Simulation summary

## BaSrPd4In2 (space group P-6m2)
DFT (r2SCAN) results
bulk modulus: 50 GPa